Simulation summary

| Compound | Case | Method | Remark | Cation-plane spacing d(1–2), numbered from the outermost plane, mean of top and bottom [Å] | Cation-plane spacing d(2–3), numbered from the outermost plane, mean of top and bottom [Å] | Cation-plane spacing d(3–4), numbered from the outermost plane, mean of top and bottom [Å] | Cation-plane spacing d(4–5), numbered from the outermost plane, mean of top and bottom [Å] |
|---|---|---|---|---|---|---|---|
| substrate-free Hf0.5Zr0.5O2 film 8 cation layers thick, cut parallel to the (112) plane of the tetragonal P42/nmc crystal | indexed on a 3.6 × 3.6 × 5.2 Å cell, Hf and Zr in alternate planes, with 3 NH3 taken up on each face per 37 Å² cell | r²SCAN+rVV10 | not checked against measurements; it may have no barrier to the lower form; only metastable | 1.535 | 1.973 | 1.758 | 1.848 |